Calculations on the (110) surface of zinc-blende GaSb (F-43m) (6.5 Å film) with PBE yield an electron work function of 4.43 eV. In experiments on the (110) surface of GaSb (F-43m), the work function is 4.55 eV (single crystal, (110) face, p-type).
With PBEsol, we obtain for WN(10-10) surface (P6₃mc) (5.0 Å slab) (remark: doubtful: the cells may differ in a second way, such as a distortion that only some of them made, so their differences needn't come from the stated change) an electron work function of 5.02 eV. Experimentally, WN (phase not stated) has a work function of 5 eV (capacitor top electrode material).
Calculations on L1₁-ordered PtCu(11-20) surface (6.8 Å slab) with PBEsol yield an electron work function of 4.74 eV.
Calculations on VWSi₄(110) surface (C2/m) (5.9 Å slab) with PBEsol yield an electron work function of 4.94 eV.
Calculations on NiAs-type CrTe(10-10) surface (7.1 Å slab) with PBE yield an electron work function of 4.47 eV.
With PBE, we obtain for the (001) surface of MnP-type NiSi (Pnma) (11.0 Å film) an electron work function of 4.25 eV. When NiSi (Pnma) is measured, the work function is 4.7 eV.
With optB86b-vdW, we obtain for a sheet of NbWSn₂S₈ (Cm) (number of layers: 1) an electron work function of 6.07 eV.
With LDA, we obtain for B₂AsSb(11-20) surface (R3m) (5.3 Å slab) an electron work function of 5.50 eV.